At the HSE06 (relaxed in HSE06) level, V_O in a-In-Ga-Zn-O (In:Ga:Zn = 1:2:1) (171-atom cell, configuration 2) (remark: a learned potential made the glass; not checked against measurements; corrected for the glass's own relaxation) shows a long-range migration enthalpy Em from the ground-state site, q = +2 of 1.26 eV.
According to HSE06 (relaxed in HSE06), a-InGaZnO4 (cooled at 270 K/ps) with interstitial H (168-atom cell, configuration 7) (remark: a learned potential made the glass; the activation energy is too high, to judge by measurements) has a long-range migration enthalpy Em from the ground-state site, q = +1 of 1.39 eV.